Calculations on indium antimonide (InSb) (#136) with DFT-HSE06 yield a theoretical smallest direct gap of 0.317 eV. As measured, InSb (ZnS type, F-43m) has a band gap of 0.17 eV (298 K).